{"formula": "gas-phase reaction V(NtBu)(OH)3 → V(NtBu)(OH)2 + OH", "xc": "a collision-limit estimate on PBE0-D3(BJ)", "remark": "not checked against measurements", "upper bound on log10(k∞/s⁻¹) at 200 °C": -22.4, "upper bound on log10(k∞/s⁻¹) at 300 °C": -15.1, "upper bound on log10(k∞/s⁻¹) at 400 °C": -10.0}